amorphous SiO₂ surface carrying 4.1 × 10¹⁴ OH/cm², loss peak (mostly the symmetric C-H stretch of CH3 bonded to N) in the infrared difference spectrum (after less before, reacting groups only, field normal to the surface, 20 cm-1 line width) of the step O-H* + (O)2Hf(C5H5)(NMe2)* → (O)3Hf(C5H5)* + HNMe2 (earlier: HfCp(NMe2)3 binds at O-H and loses NMe2 as HNMe2, then the grafted group loses NMe2 as HNMe2 to another O-H), 1.5 nm² supercell by r²SCAN+rVV10 (remark: not checked against measurements; one small patch, and a learned potential made the glass; the product may have lower forms) → loss of infrared intensity per cell, expressed as that of a single line of equal height 1.3 km/mol